DFT results

When the (100) surface of Sr5SSe4 (space group I4/mmm) (6.5 Å film) is calculated with HSE06, the IP is 4.16 eV.

We ran r2SCAN on the (010) surface of CsI2Br (space group Pnma) (13.1 Å film) and found that its IP is 6.02 eV.

When a (1 0 0) slab of strontium zinc oxide (space group Pnma, orthorhombic) (5.8 Å film) is calculated with r2SCAN, the IP is 5.23 eV.

When a (1 0 0) slab of K₂CdSiTe₄ (space group I-42m, tetragonal) (8.5 Å film) is calculated with EV93, the IP is 5.08 eV.

When a (1 1 0) slab of Tl₄ZrTe₄ (space group C2/m, monoclinic) (16.2 Å film) is calculated with TM, the IP is 4.47 eV.

When an ultrathin sheet of Hf₃S₃Se₂Te (space group Cm, monoclinic) (2 layers) is calculated with r2SCAN+D3(BJ) (remark: doubtful), the IP is 5.26 eV.

We ran PBEsol on the (100) surface of SnGe5 (space group Cmc21) (12.3 Å film, hydrogen-capped) and found that its IP is 4.31 eV.

We ran LDA on the (11-20) surface of LaNiO6I (space group P312) (10.4 Å film) and found that its IP is 5.84 eV.

We ran PBEsol on a (100) film of KLiS (about 13 Å thick, with Cs for the outermost K) and found that its IP is 3.50 eV.

When the (100) surface of Mg5STe4 (space group I-4m2) (9.0 Å film) is calculated with SCAN (remark: doubtful: the cells may differ in a second way, such as a distortion that only some of them made, so their differences needn't come from the stated change), the IP is 5.99 eV.

We ran PBEsol on a (11-20) slab of ErTlSe₂ (space group R-3m, rhombohedral) (4.1 Å film) and found that its IP is 5.28 eV.

When a (1 0 0) slab of Cs₃AuGe₄ (space group Pmmn, orthorhombic) (7.1 Å film) is calculated with PBEsol, the IP is 2.42 eV.

We ran PBEsol on a (1 0 0) slab of Mg₂HgZnSe₄ (space group I-42m, tetragonal) (8.9 Å film) and found that its IP is 5.62 eV.

We ran PBEsol on a (0 1 0) slab of CdZn₄S₃Te₂ (space group Imm2, orthorhombic) (8.1 Å film) and found that its IP is 4.88 eV.

When a neutral Cl vacancy in a sheet of CuC₄N₂H₄Cl₂ (26-atom cell) is calculated with WC (remark: doubtful), the IP is 4.13 eV.

We ran vdW-DF-cx on a (1 0 0) slab of Ca₂PdH₄ (space group I4/mmm, tetragonal) (7.0 Å film) and found that its IP is 3.11 eV.

We ran LDA on a (110) slab of PbSbO₂I (about 11 Å thick (on the ordered crystal's own axes)) and found that its IP is 6.08 eV.

When a (1 0 0) slab of Cs₃VO₂S₂ (space group Imm2, orthorhombic) (16.3 Å film) is calculated with HSE06, the IP is 4.61 eV.

We ran MS0 on a (0 1 0) slab of hafnium germanate (space group P2₁2₁2, orthorhombic) (10.0 Å film) and found that its IP is 6.69 eV.

When a (11-20) slab of W₂MoSiC₄ (space group P3m1, trigonal) (4.7 Å film) is calculated with r2SCAN, the IP is 4.67 eV.

We ran rVV10 on a sheet of MoTlOCl4 (space group C2) (2 layers) and found that its IP is 6.26 eV.

When a (0 1 0) slab of silver antimony sulfide (space group Pnma, orthorhombic) (9.6 Å film) is calculated with r2SCAN, the IP is 5.68 eV.

We ran PBEsol on the (001) surface of AuO (space group C2/c) (5.1 Å film) and found that its IP is 6.18 eV.

When the (010) surface of Na2HOBr (space group P21/m) (5.6 Å film) is calculated with r2SCAN, the IP is 5.23 eV.